First-principles data

- LaNiSn [Pnma, orthorhombic]: DFT (r2SCAN) modulus of rigidity 33 GPa, modulus of elasticity 84 GPa